Computed values

Crystal & Space group & System & Theory & Remark & Result \\
\hline
Ru substituting for Si at the Σ5 (310)[001] symmetric tilt grain boundary in fluorite CoSi2 & - & one solute atom per 0.89 nm² & RPBE & not checked against measurements; the host has moments that may be an artifact; the fracture surfaces are metastable & change in ideal work of separation per segregant atom, Rice-Wang thermodynamic model, segregant remaining at its as-fractured site (negative if embrittling) 0.45 eV \\
gas-phase ion-pair formation e⁻ + La(NH2)(NMe2)2 → La(NMe2)2⁺ + NH2⁻ + e⁻ & - & - & PBE0-D3(BJ)//ωB97X-D3(BJ) & not checked against measurements & thermochemical threshold at 0 K 7.92 eV \\
HCOOH* dissociating to COOH* + H* on Ru(0001) at 1.9 chd/nm² & - & 1.59 nm² cell, chd: 1,3-cyclohexadiene & r²SCAN+rVV10//rev-vdW-DF2 & not checked against measurements & energy of reaction with all species adsorbed separately -1.04 eV \\
Ga-site vacancy with 2 H atoms added, near the interface of Al$_2$O$_3$ on (0001) GaN & - & 3.4 Å into the GaN from its (0001) gallium-face interface with Al$_2$O$_3$ (interface 1) & DFT-HSE06 & one site in one model; a metastable level; includes a wider rearrangement of the stack; an unsure charge correction; this method missed its lab check & E$_t$ − E$_v$ (+5/+4), GaN 0.51 eV \\
CH3CH2O adsorbed on Rh(111) precovered with 2.5 Me-amd per nm² & - & 1.57 nm² cell, Me-amd: N,N'-dimethylacetamidinate & rev-vdW-DF2 & this method missed its lab check on clean surfaces & formation energy w.r.t. CH$_4$(g) + H$_2$O(g) + H$_2$(g) 1.25 eV \\
thermal ALD of HfSi on Si-terminated HfSi(210) (axes b < c < a) from HfCp2Cl2, then Si2H6 & - & doses: 10 Pa for 2 s then 100 Pa for 10 s, with 5 s purges & a mean-field microkinetic model on optB88-vdW//rev-vdW-DF2 (worse than guessing on published processes) & this model missed its lab check; the model has no sink for the precursor's carbon, so any that stays limits growth; no growth of HfSi, with solid SiC favoured; that may be false, as this functional puts deposition too far uphill & net number of Hf atoms deposited per unit area per cycle at 100 °C 0.00 atoms/nm²; net number of Si atoms deposited per unit area per cycle at 100 °C 0.00 atoms/nm²; net number of Hf atoms deposited per unit area per cycle at 200 °C 0.00 atoms/nm²; net number of Si atoms deposited per unit area per cycle at 200 °C 0.00 atoms/nm²; net number of Hf atoms deposited per unit area per cycle at 300 °C 0.00 atoms/nm²; net number of Si atoms deposited per unit area per cycle at 300 °C 0.00 atoms/nm² \\
single H trapped at an O vacancy in amorphous In–Ti–O with an In:Ti cation ratio of 5:1 & - & site-averaged & DD-PBE0 & a learned potential made the glass; not checked against measurements; in r2SCAN it would probably ionise first at some sites & minimum one-step migration barrier of H from a metal cation to a lattice oxygen, giving OH, in the +1 charge state 1.13 eV; lowest single-jump barrier, M–H → M′–H, charge +1 1.38 eV \\
amorphous ternary oxide containing indium and gallium in a mole ratio of 3 to 1 & - & O atom (bonded to 2 In and 1 Ga; 2.95 Å from the defect) at an O vacancy holding one H (charge -1; as H on metal; the missing O was bonded to 3 In and 1 Ga; nearest metals In at 2.1 Å, In at 2.2 Å, Ga at 2.5 Å, In at 2.7 Å and In at 3.6 Å) & DFT-r2SCAN & such values missed their lab check; a learned potential made the glass; it may ionize in a larger cell; metals trap two of the electrons, and in HSE06 such forms are almost never as stable as charge +1 & nuclear quadrupole coupling constant C_Q of ¹⁷O 5.06 MHz; η (EFG) 0.27 \\
Ag (silver) & Fm$\bar{3}$m & substitutional Pd solute on the Ag site at a coherent (111) twin boundary & r²SCAN (VASP) & this method missed its lab check & change in fault energy per 1% of sites, estimated for a dilute random solid solution 0.4 mJ/m² \\
gas-phase dissociative electron attachment e⁻ + Ti(iPr)Cl$_3$ → TiCl$_3$ + iPr⁻ & - & - & CCSD(T)//ωB97X-D3(BJ) & not checked against measurements; some of this molecule's thresholds have a large triples correction & thermochemical threshold at 0 K 2.50 eV \\
Mg at the Mo(110)/TiN(001) coincidence interface & - & 1 solute per 0.84 nm², 12:10 surface unit cell match, twist angle 26.2°, TiN strain -1.9% and -4.1% & RPBE & the same calculation in r2SCAN missed its lab check; an idealized interface, with no sites tried inside the TiN; the fracture surfaces are metastable & Rice-Wang ΔW$_{sep}$ per solute, solute retained on the cleaved TiN surface (< 0 embrittling) 1.13 eV \\
monoclinic hafnia & - & Lu–Zr complex (LuHf–ZrHf), charge +1, spin 1, about C1 symmetry, nucleus: O with 2 Hf at 2.11 to 2.27 Å and 1 Lu at 2.25 Å, with the most spin & r²SCAN on HSE06 geometries & - & ¹⁷O nuclear quadrupole coupling e²Qq/h -10.8 MHz; spin-up minus spin-down electron count in the atom's Voronoi cell 0.653 electrons \\